{"compound": "amorphous ZrSiO4", "system": "reaction Zr-O + NH3 → Zr-NH2 + H-O of one molecule with one Zr-O bond, at one 2.19 Å bond picked as typical, with the attacked Zr bonded to 7 O, and the leaving O to 1 Si and 2 Zr at angles of 102° and 105° to the bond", "method": "rev-vdW-DF2 on r2SCAN+rVV10 geometries", "remark": "not checked against measurements; a learned potential made the glass; other bonds change too; the search is unsure in glasses with a metal; includes a lasting rearrangement of the glass", "energy of the pre-reaction complex relative to the gas-phase molecule and the bare glass [eV]": 0.28}
{"compound": "a-GeS2", "system": "reaction Ge-S + HCl → Ge-Cl + H-S of one molecule with one Ge-S bond, at one 2.22 Å bond picked as typical, with the attacked Ge bonded to 4 S, and the leaving S to 2 Ge at an angle of 106° to the bond", "method": "PBE0-D3(BJ) on r2SCAN+rVV10 geometries", "remark": "not checked against measurements; a learned potential made the glass", "energy of the pre-reaction complex relative to the gas-phase molecule and the bare glass [eV]": -0.39}
{"compound": "organosilicate glass (SiCOH) with CH3/Si = 1 (Si22C22O33H66 model)", "system": "reaction Si-O + CH3OH → Si-OCH3 + H-O of one molecule with one Si-O bond, at one 1.62 Å bond picked as typical, with the attacked Si bonded to 3 O and 1 C, and the leaving O to 2 Si at an angle of 132° to the bond", "method": "r2SCAN on r2SCAN+rVV10 geometries", "remark": "not checked against measurements; the glass is a bond-switching model", "energy of the pre-reaction complex relative to the gas-phase molecule and the bare glass [eV]": -0.24}
{"compound": "a-La2Si2O7", "system": "reaction Si-O + CH3OH → Si-OCH3 + H-O of one molecule with one Si-O bond, at one 1.62 Å bond picked for a low transition state, with the attacked Si bonded to 4 O, and the leaving O to 1 Si and 2 La at angles of 85° and 125° to the bond", "method": "PBE0-D3(BJ) on r2SCAN+rVV10 geometries", "remark": "not checked against measurements; a learned potential made the glass; other bonds change too; the search is unsure in glasses with a metal", "energy of the pre-reaction complex relative to the gas-phase molecule and the bare glass [eV]": -1.02}
{"compound": "borosilicate glass (Si30B8O72 model, Si:B = 15:4)", "system": "reaction B-O + HCl → B-Cl + H-O of one molecule with one B-O bond, at one 1.37 Å bond picked as typical, with the attacked B bonded to 3 O, and the leaving O to 1 B and 1 Si at an angle of 131° to the bond", "method": "rev-vdW-DF2 on r2SCAN+rVV10 geometries", "remark": "not checked against measurements; the glass is a bond-switching model", "energy of the pre-reaction complex relative to the gas-phase molecule and the bare glass [eV]": -0.12}
{"compound": "amorphous Ga2O3", "system": "reaction Ga-O + H2 → Ga-H + H-O of one molecule with one Ga-O bond, at one 1.92 Å bond picked as typical, with the attacked Ga bonded to 5 O, and the leaving O to 3 Ga at angles of 113° and 115° to the bond", "method": "rev-vdW-DF2 on r2SCAN+rVV10 geometries", "remark": "not checked against measurements; a learned potential made the glass; the search is unsure in glasses with a metal", "energy of the pre-reaction complex relative to the gas-phase molecule and the bare glass [eV]": 0.72}
{"compound": "a-Zr2Al2O7", "system": "reaction Zr-O + NH3 → Zr-NH2 + H-O of one molecule with one Zr-O bond, at one 2.03 Å bond picked for a low transition state and for a low product, with the attacked Zr bonded to 7 O, and the leaving O to 1 Al and 2 Zr at angles of 104° and 129° to the bond", "method": "r2SCAN on r2SCAN+rVV10 geometries", "remark": "not checked against measurements; a learned potential made the glass; other bonds change too; the search is unsure in glasses with a metal", "energy of the pre-reaction complex relative to the gas-phase molecule and the bare glass [eV]": 0.01}
{"compound": "a-GeSe2", "system": "reaction Ge-Se + H2O → Ge-OH + H-Se of one molecule with one Ge-Se bond, at one 2.4 Å bond picked as typical, with the attacked Ge bonded to 4 Se, and the leaving Se to 2 Ge at an angle of 101° to the bond", "method": "r2SCAN+rVV10", "remark": "not checked against measurements; a learned potential made the glass", "energy of the pre-reaction complex relative to the gas-phase molecule and the bare glass [eV]": -0.40}